Computed values

Compound	Symmetry	System	experimental value	Theory	Electron affinity [eV]
N-Nb2O5	C2/m	(20-1) surface, ending in O (out of NbO) over Nb (out of NbO2), 2 O (out of NbO2), Nb (out of NbO) and 2 O, from the bulk band edges	Nb2O5 (phase not stated): electron affinity = 4.25 eV	r2SCAN	4.16